Simulation summary

1. SnZrMoSe6 [P3m1]: DFT (PBEsol) (remark: doubtful: it includes the strain energy of another functional's geometry) formation enthalpy -0.64 eV/atom
2. GeSi3 [R3m], (0001) biaxial strain, ε = +2.4%: DFT (PBEsol) min. optical phonon freq. at Γ (imag. as negative) 89.34 cm^-1
3. SrAl6ZrO12 [C2], -3% biaxial strain parallel to (100), zero out-of-plane strain: rigid-ion Morse (force field) E(ε) − E(0) 14.41 meV per atom, average in-plane normal stress (+ tensile, − compressive) -7.255 GPa
4. SmCr2GaC [Cmcm]: DFT (PBE) average volume per atom 15.0 Å^3/atom